Simulation summary

## Fe3Co (space group R-3m)
DFT (r2SCAN) results
incompressibility: 195 GPa